DFT results

[GGA-PBEsol] K₂GeBr₄ [#12], on the lattice of K2SnBr4 (remark: without LO-TO splitting): highest zone-center phonon frequency = 145 cm-1